{"compound": "Na5CuO2Te", "space_group": "P4/mmm", "system": "neutral Na vacancy (VNa) (14-fold site), 36-atom cell", "method": "DFT (r2SCAN)", "calculated widest band gap in the vicinity of the Fermi level [eV]": 1.882, "calculated HOMO-LUMO gap [eV]": 0.000}
{"compound": "M'-type gadolinium tantalate", "method": "DFT (r2SCAN)", "calculated widest band gap in the vicinity of the Fermi level [eV]": 4.450, "calculated HOMO-LUMO gap [eV]": 4.450}
{"compound": "Hf2Sn2S7Se", "space_group": "Pm", "system": "neutral S vacancy (VS) (site 6 of 7), 24-atom cell", "method": "r²SCANh", "calculated widest band gap in the vicinity of the Fermi level [eV]": 0.879, "calculated HOMO-LUMO gap [eV]": 0.879}
{"compound": "Pb3SnS4", "space_group": "R-3m", "method": "HISS", "calculated widest band gap in the vicinity of the Fermi level [eV]": 0.690, "calculated HOMO-LUMO gap [eV]": 0.690}
{"compound": "Mg2CdZn2Se5", "space_group": "Imm2", "system": "Sb substituting for Se (next to 3 Mg and 1 Zn), 2.86% Sb", "method": "RS-DDH", "remark": "doubtful", "calculated widest band gap in the vicinity of the Fermi level [eV]": 1.486}
{"compound": "Hg2Zn6S5Se3", "space_group": "P3m1", "system": "Te-on-S substitution (TeS) (site 4 of 5), 1 in 15", "method": "M06-HF", "calculated widest band gap in the vicinity of the Fermi level [eV]": 6.000, "calculated HOMO-LUMO gap [eV]": 6.000}
{"compound": "Mg2Cd4S3Se3", "space_group": "P3m1", "system": "Br-on-Se substitution (BrSe) (next to 4 Cd), 1 in 12", "method": "DFT (r2SCAN)", "calculated widest band gap in the vicinity of the Fermi level [eV]": 1.354, "calculated HOMO-LUMO gap [eV]": 0.000}
{"compound": "ZrCl2I2", "space_group": "P2/c", "system": "neutral I vacancy, 30-atom cell", "method": "N12", "calculated widest band gap in the vicinity of the Fermi level [eV]": 1.209, "calculated HOMO-LUMO gap [eV]": 0.433}